ScCuSiH (space group P-6m2)
functional: PBEsol
V/N: 12.0 Å3/atom

Na<sub>3</sub>HO (space group R3c)
functional: rev-vdW-DF2
V/N: 16.0 Å3/atom

Nb<sub>2</sub>ThCaO<sub>8</sub> (space group C2)
functional: r²SCAN
V/N: 13.0 Å3/atom

AlGaI<sub>2</sub>Cl<sub>2</sub> (space group Cmcm)
functional: r2SCAN+D4
V/N: 35.5 Å3/atom